Calculated properties

formula, space group, theory, net spin moment [μ_B/atom]
orthorhombic zirconia, Pbcn, vdW-DF3-opt2, 0.0